Simulation summary

When Y on C's site in 4H-SiC (space group P63mc) (4H polytype, quasi-cubic (k) C site, charge +3, Y relaxed off the site, like an interstitial beside a vacancy) is calculated with HSE06 hybrid DFT (remark: from a small supercell, whose images affect the defect strongly), the distance from Y to Si (the nearest Si among the neighbors of Y and of its starting site) is 2.34 Å, the stretching force constant between Y and Si (the nearest Si among the neighbors of Y and of its starting site) is 15.3 eV/Å², the distance from Y to Si (the 2nd nearest Si among the neighbors of Y and of its starting site) is 2.37 Å, the stretching force constant between Y and Si (the 2nd nearest Si among the neighbors of Y and of its starting site) is 17.9 eV/Å², the distance from Y to C (the 2 nearest C among the neighbors of Y and of its starting site) is 2.41 Å and the stretching force constant between Y and C (the 2 nearest C among the neighbors of Y and of its starting site) is 6.1 eV/Å².